Computed values

sinoite (Si2ON2), C_Si defect; r²SCAN with HSE06 band edges; zero phonon line (hole capture at charge -2) 5.11 eV; relaxation energy (hole capture at charge -2) 2.08 eV; mean phonon energy (hole capture at charge -2) 84 meV; lower bound on the Huang Rhys factor (hole capture at charge -2) 24.8; classical barrier to nonradiative capture (hole capture at charge -2) 1.11 eV; emission peak if radiative (hole capture at charge -2) 3.03 eV
SrMn2Sb2 in #164, Vac_Sb^× defect, Sb-rich; r²SCAN+rVV10; unrelaxed formation energy 3.99 eV; change of net moment 1 μB
tetragonal Rb2TeI6, (112) surface plane, top layer a half layer of I, then a half layer of I and I; r²SCAN+rVV10; surface energy 0.17 J/m²
hexagonal antiperovskite Ba3SbN in #194, (11-20) surface plane, top layer Ba, then BaSbN, from the bulk band edges; r²SCAN+rVV10; ionization energy 2.17 eV
BaCu2GeS4 in #152, Sb_Ge defect; r²SCAN with HSE06 band edges; emission width at 300 K (electron capture at charge +1) 0.35 eV
Mg2Pd3Cu in #164, (11-20) surface plane, top layer Mg2Pd3Cu, then Mg2Pd3Cu; r²SCAN; work function 4.22 eV
LaSbO4 in #14, H_i defect, in the growth that favours it most; r²SCAN with HSE06 band edges (remark: further charges may be stable); formation energy with Fermi level in mid gap 0.08 eV
Sr3CaRh in #20; r²SCAN+rVV10; calculated layer band gap 0.00 eV
KScO2 in #166, C_O defect; r²SCAN with HSE06 band edges (remark: further charges may be stable); unpaired electrons (charge +4) 0.00; unpaired electrons (charge 0) 2; unpaired electrons (charge -1) 1; unpaired electrons (charge -2) 0.00
Sr3Cr2MoO9 in #164, (10-10) surface plane, top layer a half layer of O, then SrCrO, 2 O and SrMoO; r²SCAN+U; filled surface states above valence top 0.49 eV; tensile surface stress averaged over directions 0.4 N/m
ordered Sr0.5Ca0.5N in #12, (31-1) surface plane, top layer Ca, then Sr2N4; r²SCAN; surface energy 0.59 J/m²
ordered CdTe0.5Se0.5 in #115, F_Te defect, in the growth that favours it most; r²SCAN+rVV10 with HSE06 band edges; formation energy with Fermi level in mid gap 0.90 eV